First-principles data

Compound & Symmetry & Case & Method & Remark & Result \\
\hline
missing O atom near the interface of a GeO₂ film on Ge(111) & - & distance to interface 1 = 2.3 Å, in a-GeO₂, Ge coordination number 2 & HSE06 & one site in one model; one charge is only metastable; this method missed its lab check; includes rebonding & offset ΔQ of the potential energy minima in the configuration coordinate diagram, +2/0 17.5 amu^½ Å \\
the reaction SiCH3* → CH3* + Si* on Si-terminated HfSi(210) (axes b < c < a) & - & - & rev-vdW-DF2 & - & TS C···Si distance (bond cleavage) 2.55 Å; modulus of the imaginary harmonic frequency of the transition structure on a rigid slab 179 cm-1; Bader charge on the adsorbate in the transition state (net) -0.46 e; zero-point energy contribution to the forward activation barrier -0.06 eV \\
reactant-complex minimum on the gas-phase potential energy surface for the protolysis HfF₄ + CH₃C(O)OH → Hf(CH₃C(O)O)F₃ + HF & - & calculated as a singlet & ωB97X-D3(BJ) & - & entropy relative to the separated reactants at 298 K and 1 bar -155.6 J/(mol K); net Hirshfeld charge on the first reactant moiety -0.20 e \\
amorphous indium gallium zinc oxide with an atomic ratio of In:Ga:Zn = 1:2:1 & - & Zn atom (with a share of the trapped electrons; neighbours O at 1.93, 2.00 and 2.05 Å; nearest metal Zn at 2.53 Å; 3.89 Å from the defect) at interstitial H (charge -1; as a hydroxyl; nearest metals Ga at 2.5 Å, In at 2.7 Å, In at 3.0 Å, Ga at 3.1 Å and Zn at 3.1 Å) & LAK ΔSCF on r2SCAN geometries & not checked against measurements; a learned potential made the glass; it may ionize in a larger cell; metals trap two of the electrons, and in HSE06 such forms are almost never as stable as charge +1; without the cell's charged background, about 0.2 eV higher per unit of positive charge & zinc 2p core-level binding energy minus its mean value in the film without defects -0.68 eV \\
Cl on O's site in amorphous InGaZnO4 of low density (4.75 g/cm³) & - & at an O site originally bonded to Ga at 1.88 Å, Zn at 2.01 Å, In at 2.26 Å, In at 2.45 Å & HSE06 (relaxed in HSE06) & a learned potential made the glass; not checked against measurements; one site in one model & Fermi level, counted upwards from the conduction band minimum, at which the ion takes two electrons and parts into a neutral O vacancy and a distant ion (charge +1) -0.21 eV \\
bcc Mo Σ5 (210)[001] symmetrical tilt grain boundary with La impurity & - & Γ = 1/0.89 atoms/nm² & r2SCAN & not checked against measurements & solute segregation energy at the as-cleaved fracture surface, no redistribution to more stable sites, relative to a substitutional site in bulk Mo (negative means attraction to the surface) -4.05 eV \\
freestanding graphene & - & one impact of a neutral 5 eV F atom, incident along the normal, aimed at a point 0.1 Å from the highest C atom, on a line that passes 0.10 Å from C at the top and 1.36 Å from C at the top, slab at 0 K, depths below the host's highest atom, negative above it & r2SCAN molecular dynamics & the total energy wasn't well conserved; one trajectory, not a mean & potential energy change at 94.6 fs 2.58 eV \\
the reaction cyclo[C(C(CH)(CH3))CHCHC(CH3)(O)CHCH]* + O* → cyclo[C(C(CH)(CH3))CCHC(CH3)(O)CHCH]* + OH* on Ru(10-11) & - & - & harmonic transition-state theory on RPBE//rev-vdW-DF2 & - & lg(kf/s⁻¹) at 200 °C, site-normalised, unit coverages -4.5; lg(kf/s⁻¹) at 300 °C, site-normalised, unit coverages -1.4; lg(kf/s⁻¹) at 400 °C, site-normalised, unit coverages 0.8 \\
the aqueous cleavage of the Zr-O bond of Zr(OH)3-OZr(OH)3 (a cluster model of ZrO2) by OH⁻ & - & 1 further explicit water, etchant at 1 mol/L, hydrolysis & PBE0-D3(BJ)/SMD//B3LYP-D4 & this method missed its lab check; the change with temperature is unreliable; the metal has fewer neighbors than in many solids, so may react far more easily than its film; the metal may hold too few waters; with so few waters the barrier may be far off; ωB97M-V's barriers on metals are below measured ones; forms with a further bridge, which can be much lower, were left out & base-10 logarithm of the per-bond Eyring rate in s⁻¹ at 80 °C and an etchant concentration of 1 mol L⁻¹ 5.2 \\
OOH adsorbed on the Ir(111) surface precovered with 9.7 × 10^14 O atoms/cm² & - & 1.03 nm² of surface per periodic cell & RPBE//rev-vdW-DF2 & the same calculation in rev-vdW-DF2 missed its lab check on clean surfaces; the layer rearranges into a higher form than its reference, and a lower one may exist; the search may have missed a lower arrangement of the layer & formation energy relative to H₂O(g) and H₂(g) 4.31 eV \\
non-crystalline In-Zn oxide of metal composition In:Zn = 5:1 & - & In atom (bonded to 5 O; 3.85 Å from the defect) at interstitial H (charge -1; as H on metal; nearest metals In at 1.7 Å, In at 1.8 Å, In at 2.7 Å, Zn at 3.4 Å and Zn at 3.6 Å) & r2SCAN & not checked against measurements; a learned potential made the glass; usually not the lowest form at this charge; without the cell's charged background, about 0.2 eV higher per unit of positive charge; with the core hole its sign may differ & initial-state In 1s core-level shift (CLS) from the mean In binding energy in the defect-free film -0.22 eV; ΔEB(In 1s, initial state) with respect to the same site in the defect-free cell 0.00 eV \\
C vacancy with added 3 H near the interface of SiO2 on the polar faces of 4H-SiC & - & d = 3.8 Å into 4H-SiC, interface 1: SiO₂/Si-face 4H-SiC(0001) & HSE06 & one site in one model; not checked against measurements & passivation energy gain relative to 3 free H atoms (positive = bound), for charge +2 both with and without the added atoms 4.95 eV; passivation energy gain relative to 3 free H atoms (positive = bound), for charge +1 both with and without the added atoms 7.59 eV; passivation energy gain relative to 3 free H atoms (positive = bound), for charge 0 both with and without the added atoms 7.19 eV; passivation energy gain relative to 3 free H atoms (positive = bound), for charge -1 both with and without the added atoms 7.26 eV; binding energy (positive if bound) relative to 3 free H atoms (Fermi level at the VBM of 4H-SiC) 6.20 eV; binding energy (positive if bound) relative to 3 free H atoms (Fermi level at mid-gap of 4H-SiC) 7.59 eV \\
pristine copper (111) substrate & - & N atom (bonded to 2 C and Si) of intact adsorbed SiMe(NMe2)3, adsorption density 1.14 nm⁻² & RPBE ΔSCF on r2SCAN+rVV10 geometries & its lab check passed, but had no case like this; the hole is probably overscreened in this small cell; a charge-transfer final state, so the main line may lie higher & N 1s core-level binding energy (CLBE, Fermi-level reference, aligned to one measured peak) 399.82 eV \\
MgZnSe₂ & P4̄m2 & N_{Se} center, ordered alloy, chemical potentials referenced to the elemental phases & HSE06 & a lower state may be missing; not checked against measurements & defect formation energy with EF halfway between the VBM and CBM 2.65 eV; energetically most favorable charge state, Fermi level halfway between VBM and CBM -1 e; formation energy at the VBM for charge state +1 3.35 eV; formation energy at the VBM for charge state -1 4.12 eV \\
HF-promoted aqueous hydrolysis of SiH₃-F at the Si-F bond & - & plus 3 explicit H2O, etchant conc. 1 M, proceeding associatively & DLPNO-CCSD(T)/CBS//B3LYP-D4 plus ωB97M-V/SMD solvation & this method missed its lab check & ΔGPC relative to isolated reactants (T = 25 °C) 48.2 kJ/mol \\
alpha-quartz GeO₂ & - & Y_{Ge}–N_{O} pair, q = 0, S = 1, approximate C1 symmetry & r2SCAN on HSE06 geometries & such values missed their lab check; not corrected for spin contamination; values under 150 MHz may be the supercell's & spin-spin contribution to the zero-field splitting D 52566 MHz; spin-spin ZFS parameter abs(ESS) 98 MHz \\
sapphire (Al₂O₃) & - & Tc_{Al} center, charge +1, spin 3/2, about C3 symmetry, nucleus: O with 3 Al at 1.88 to 2.05 Å and 1 Tc at 2.00 Å, 2.0 Å from the atom with the most spin, mean of 3 alike & DD-PBE0 on HSE06 geometries & - & isotropic hyperfine parameter a for ¹⁷O -1.02 MHz; electron–nuclear dipolar coupling constant T for ¹⁷O (A∥ = A_iso + 2T) 2.05 MHz; electric quadrupole interaction constant eQV_zz/h of O-17 2.80 MHz; N↑ − N↓ in the atom's Voronoi cell 0.062 electrons \\
(La, V) co-doped monoclinic HfO₂ (P21/c) with 3.12% La and 3.12% V on the cation sites & - & σ = 0, single SQS configuration, Hf₃₀LaVO₆₄ & r2SCAN & not checked against measurements & pseudocubic short-axis length 5.131 Å; median of the three pseudocubic lattice parameters 5.177 Å; largest pseudocubic lattice parameter 5.331 Å \\
HfZrO4 & Pc & Al on Hf's site next to Ti on Hf's site, polar orthorhombic phase, Hf and Zr in alternate (001) planes, charge -2, spin 1/2, about C1 symmetry, nucleus: Hf with 7 O at 2.01 to 2.32 Å, 3.77 Å from the atom with the most spin & DD-PBE0 on HSE06 geometries & hardly checked against measurements for such a metal; the isotropic part lacks core polarization & ¹⁷⁷Hf isotropic hyperfine parameter a_iso 1.76 MHz; axial part (A∥ − A_iso)/2 of the ¹⁷⁷Hf hyperfine tensor 0.22 MHz \\
amorphous indium gallium zinc oxide with an atomic ratio of In:Ga:Zn = 1:4:1 & - & O atom (bonded to 2 Ga and 1 Zn; 2.02 Å from the defect) at an O vacancy (charge 0; the missing O was bonded to 1 In, 1 Ga and 1 Zn; nearest metals Ga at 1.5 Å, In at 1.8 Å, Zn at 2.5 Å, Ga at 3.3 Å and Ga at 3.5 Å) & LAK on r2SCAN geometries & such values missed their lab check; a learned potential made the glass & nuclear quadrupole coupling constant C_Q of ¹⁷O 5.30 MHz \\
gas-phase dissociative electron attachment e⁻ + TeMe(NHtBu) → Te(NHtBu)⁻ + CH3 & - & - & ωB97M-V//ωB97X-D3(BJ) & not checked against measurements & thermochemical onset at 0 K 0.57 eV \\
a 4-atom Sn cluster on monolayer 1T-HfS2 & - & lowest form found, unreacted with the surface & r2SCAN+rVV10 & this method missed its lab check & binding energy per atom relative to isolated adatoms (positive = bound) 0.65 eV; energy to remove one atom from the cluster as an isolated adatom 1.61 eV; binding energy per atom relative to free atoms (positive = bound) 2.64 eV; binding energy relative to separate adsorbed clusters of 2 and 2 atoms (positive if bound) 2.27 eV \\
amorphous indium gallium zinc oxide with an atomic ratio of In:Ga:Zn = 3:1:1 & - & O atom (bonded to 4 In; 3.67 Å from the defect) at interstitial H (charge +1; as a hydroxyl; nearest metals Ga at 2.4 Å, In at 2.6 Å, Ga at 2.6 Å, In at 2.9 Å and In at 2.9 Å) & r2SCAN & not checked against measurements; a learned potential made the glass; without the cell's charged background, about 0.2 eV higher per unit of positive charge; with the core hole its sign may differ & initial-state O 1s core-level shift (CLS) from the mean O binding energy in the defect-free film 0.11 eV; ΔEB(O 1s, initial state) with respect to the same site in the defect-free cell 0.12 eV \\
non-crystalline In-Zn oxide of metal composition In:Zn = 2:1 & - & O atom (bonded to 4 In; 2.96 Å from the defect) at an O vacancy with one H 3.1 Å away (charge -1; as H on metal; the missing O was bonded to 3 In; the metals nearest to the vacant site are In at 1.5 Å, In at 2.1 Å, In at 2.4 Å, Zn at 2.4 Å and In at 3.6 Å) & LAK on r2SCAN geometries & such values missed their lab check; a learned potential made the glass; it may ionize in a larger cell; metals trap two of the electrons, and in HSE06 such forms are almost never as stable as charge +1; includes a lasting rearrangement of the glass & nuclear quadrupole coupling constant C_Q of ¹⁷O 1.06 MHz \\